DFT results

rhombohedral Y2LuAlS6 (R3)
functional: DD-r2SCANH
calculated minimum direct energy gap: 3.904 eV